Calculated properties

Formula  Space group  Method  Maximum energy harvesting figure of merit [GPa]
potassium nickel trichloride  P6$_{3}$cm  r2SCAN+U and HSE06  0.01